According to rev-vdW-DF2, Ir(211) with adsorbed C2H5 has a shortest bond from adsorbate C to surface Ir of 2.10 Å, a shortest bond from adsorbate H to surface Ir of 1.84 Å, a longest C-H bond length within the adsorbate of 1.21 Å and a C-C bond length within the adsorbate of 1.52 Å.